DFT results

Formula, Space group, Theory, Mean linear thermal expansion at 300 K by PBEsol [10⁻⁶/K], Mean linear thermal expansion from 300 to 1000 K by PBEsol [10⁻⁶/K], Mean Grüneisen parameter at 300 K by PBEsol, Thermal pressure coefficient at 300 K by PBEsol [MPa/K], expt.
CoFe7, Im-3m, "PBEsol, quasi-harmonic to first order", 8.07, 8.6, 1.46, 5.06, -
L10 CoPt, P4/mmm, "PBEsol, quasi-harmonic to first order", 10.03, 10.6, 2.35, 7.34, CoPt (phase not stated): linear thermal expansion coefficient = 9.3 10⁻⁶/K (273 to 373 K)